| Formula | Case | Theory | Remark | Initial-state ΔBE(O 1s) vs. defect-free crystal (single atom at r = 0.6 Å from defect center) [eV] | Initial-state ΔBE(O 1s) vs. defect-free crystal (single atom at r = 2.3 Å from defect center) [eV] | Initial-state ΔBE(O 1s) vs. defect-free crystal (single atom at r = 2.4 Å from defect center) [eV] | Initial-state ΔBE(O 1s) vs. defect-free crystal (single atom at r = 2.5 Å from defect center) [eV] | Initial-state contribution to the O 1s XPS binding-energy shift from the pristine crystal, averaged over 2 atoms 2.9 Å from the defect centre [eV] | Initial-state O 1s BE shift vs. pristine bulk (one atom at 3.0 Å from the defect center, lower-valued of 2 distinct environments there) [eV] |
|---|---|---|---|---|---|---|---|---|---|
| m-hafnia | Sc at the Hf position adjacent to Zr at the Hf position, q = -1 | r2SCAN | such values missed their lab check | -0.44 | -0.40 | -0.16 | -0.44 | -0.15 | -0.44 |